First-principles data

Task: estimate the DFT (r2SCAN) result for AsInO₃ (space group R3m, no. 160).
Answer: enthalpy of formation -1.52 eV atom⁻¹

Task: estimate the r2SCAN with spin–orbit coupling result for B₆C (space group R3̄m, no. 166) (remark: The undoped crystal's own electrons and holes change the coefficient by 10 μV/K or more up to 10²¹ per cm³ at 300 K, up to 10²¹ at 600 K and up to 10²¹ at 900 K, and the second set's often at heavier doping and lower temperature too. Those values hang on the overlap, and on giving electrons and holes the same relaxation time. r2SCAN can close a real gap).
Answer: intrinsic a-axis conductivity normalised by the relaxation time τ at room temperature 47 ×10¹⁸ per Ω m s, intrinsic a-axis conductivity normalised by the relaxation time τ at 600 K 54 ×10¹⁸ per Ω m s, intrinsic a-axis conductivity normalised by the relaxation time τ at 900 K 62 ×10¹⁸ per Ω m s, conductivity-to-relaxation-time ratio (undoped, c direction, 300 K) 33 ×10¹⁸ per Ω m s, conductivity-to-relaxation-time ratio (undoped, c direction, 600 K) 36 ×10¹⁸ per Ω m s and conductivity-to-relaxation-time ratio (undoped, c direction, 900 K) 39 ×10¹⁸ per Ω m s